Computed values

r2SCAN+rVV10 predicts that the In(101)/baddeleyite-structured HfO2(001) interface has an equilibrium interface separation deq of 2.22 Å.
r2SCAN+rVV10 with HSE06 band edges gives TiGe2(010) on GaSb(111)A (remark: this method failed a lab check: a barrier's change between two metals on one substrate) an n-SBH of 0.53 eV and a p-SBH of 0.09 eV.
r²SCAN predicts that ScAl3 on N-terminated diamond(110) has an interfacial energy γ of 4.74 J/m².
r2SCAN+rVV10 gives trigonal GeO2(10-10) covered by hexagonal NbN(10-11) a shortest distance across the interface of 2.08 Å and an interface dipole Δ of -1.44 eV.
r2SCAN with HSE06 band edges predicts that TaIr3 on a GaAs(001) substrate (remark: this method failed its lab check) has an n-SBH of 0.63 eV and a p-SBH of 0.59 eV.
a dielectric-dependent hybrid+SOC predicts that β-Al1.25In0.25Ga0.5O3/β-Ga2O3 on β-Al0.75In0.25GaO3(001) (remark: this method failed a lab check: barrier for holes) has a ΔEv (β-Al1.25In0.25Ga0.5O3 relative to β-Ga2O3) of -0.233 eV.
r2SCAN+rVV10 with HSE06 band edges gives P-3m1 HfSe2(0001) on I-42d MgGeP2(110) a ΔEv (HfSe2 relative to MgGeP2) of -0.14 eV and a ΔEc (HfSe2 relative to MgGeP2) of -1.23 eV.
HSE06+SOC predicts that the junction between MgSSe (62.5% Se) and Zn0.0625Cd0.9375S0.9375Se0.0625 on InP(001) has a ΔEc (Zn0.0625Cd0.9375S0.9375Se0.0625 relative to MgS0.375Se0.625) of -1.232 eV, a ΔEv (MgS0.375Se0.625 relative to Zn0.0625Cd0.9375S0.9375Se0.0625) of -0.411 eV, a calculated band gap of MgS0.375Se0.625 of 3.686 eV and a calculated band gap of Zn0.0625Cd0.9375S0.9375Se0.0625 of 2.043 eV.
r²SCAN gives Zr3In on an AlGaN2(0001) substrate an interfacial energy γ of -1.03 J/m².
r2SCAN+rVV10 with HSE06 band edges predicts that Pt3Sn(111) on MgO(001) (rock salt structure) has an n-SBH of 3.98 eV.
r²SCAN predicts that CaSn3 on a ZnTe(001) substrate has an interfacial energy γ of -0.43 J/m².
HSE06 gives (0001)-oriented Ti5Si3 contact on (111)-oriented silicon, with indium substituted for silicon at the interface (1.95×10¹⁴/cm²) (remark: another sort of site lies lower; an idealized interface; the same calculation in r2SCAN failed its lab check) a barrier height for electrons (ΦB,n) of 0.68 eV and a valence-band Schottky barrier of 0.48 eV.
r2SCAN with HSE06 band edges gives VNi3 on an AlGaN2(0001) substrate (remark: this method failed its lab check) an n-SBH of 2.17 eV and a p-SBH of 2.01 eV.
r2SCAN+rVV10 predicts that Cmcm ZrGe2(010) on I4/mmm Ba2SnO4(001) (remark: this method failed a lab check: work of separation) has an interface separation energy of 1.03 J/m².
r²SCAN gives WSi2 on a GaP(001) substrate an interfacial energy γ of 1.85 J/m².
r2SCAN+rVV10 predicts that CuAlTe2(110) covered by tetragonal BaTiO3(210) has an interface separation energy of 1.01 J/m² and a shortest distance across the interface of 1.74 Å.
r2SCAN+rVV10 with HSE06 band edges gives the Zr3GeO8(001)/La2O2S(0001) heterointerface a ΔEv (Zr3GeO8 relative to La2O2S) of -1.32 eV and a ΔEc (Zr3GeO8 relative to La2O2S) of 0.32 eV.
r2SCAN+rVV10 predicts that CuPd(110) on Si2N2O(110) (sinoite structure) (remark: this method failed its lab check) has a work of interfacial separation per unit area of 1.94 J/m², a Wad (capped at 2γ_metal) of 1.94 J/m² and a contact angle of 90 °.
r2SCAN+rVV10 gives As2Te3(001) covered by MgSe(100) an interface separation energy of 0.36 J/m², a shortest distance across the interface of 2.89 Å and an interface dipole Δ of 0.07 eV.
r2SCAN+rVV10 with HSE06 band edges predicts that the Mg2Sn(111)/InPS4(100) heterointerface has a ΔEv (Mg2Sn relative to InPS4) of 1.48 eV and a ΔEc (Mg2Sn relative to InPS4) of -1.94 eV.
r²SCAN gives amorphous La0.9Ti0.1O1.55/GaP (remark: a learned potential made the glass; this method failed its lab check) a dielectric layer mass density of 6.003 g/cm^3 and an insulator ε∞ of 4.311.
r2SCAN+rVV10 with HSE06 band edges predicts that TiIr3(100) on InGa3N4(010) [wurtzite (11-20)] (remark: this method failed a lab check: a barrier's change between two metals on one substrate) has an n-SBH of 0.56 eV and a p-SBH of 1.63 eV.
r2SCAN+rVV10 predicts that Zr(0001) covered by MoSi2(101) has an interface separation energy of 4.28 J/m², a shortest distance across the interface of 2.64 Å and a Φ(MoSi2) − Φ(Zr) of 0.73 eV.
r2SCAN+rVV10 gives GeSe(100) covered by Ti3B4(001) a shortest distance across the interface of 2.20 Å and an interface dipole Δ of -0.14 eV.